First-principles data

r²SCAN ΔSCF gives the S_{O}–N_{O} complex in β-Ga2O3 (charge -1, on the O site with 4 Ga at 1.87 to 2.07 Å and the O site with 3 Ga at 1.84 to 1.94 Å, atom: S with 3 Ga at 2.16 to 2.31 Å, part of the defect) (remark: such values missed their lab check, which had only other elements) a ΔEB(S 2p) relative to S_O (q = 0) of -0.67 eV, an initial-state S 2p binding-energy shift with respect to the S_O defect with charge 0 of -0.64 eV and a core-hole screening contribution to the S 2p binding-energy shift with respect to substitutional S_O with charge 0 of -0.03 eV.